Calculated properties

We ran an estimate of the branch point on GaAlN2 (space group P3m1) and found that its charge neutrality level (CNL) measured from the top of the valence band is 2.27 eV.